Simulation summary

With transition-state theory on rev-vdW-DF2 with r²SCAN+rVV10's prefactor, we obtain for an adsorbed W monomer on fully Cl-capped Si(111) (one Cl per topmost Si) (remark: the same calculation in r2SCAN+rVV10 missed its lab check on barriers; assumes that the spin changes freely along the path) an adatom hop rate per path along the easy diffusion direction at 25 °C of 2e-21 s⁻¹, an adatom hop rate per path along the easy diffusion direction at 100 °C of 1e-14 s⁻¹, an adatom hop rate per path along the easy diffusion direction at 250 °C of 4.7e-07 s⁻¹ and an adatom hop rate per path along the easy diffusion direction at 400 °C of 0.0082 s⁻¹. Calculations on oxygen vacancy near the a-HfO2/a-InGaZnO4 interface (4.1 Å into the amorphous InGaZnO4 from interface 2, at a site bonded to 1 Ga + 3 In) with TASK (remark: one site in one model; shallow levels aren't counted; the defect moves or rebonds away from this site; a nearby site is lower; a lower state of another sort isn't counted; a lower structure may be missing) yield a thermodynamically stable charge state with E_F at the valence band maximum of amorphous InGaZnO4 of 2 e and a q(E_F = E_CBM), a-InGaZnO4 of 0.00 e.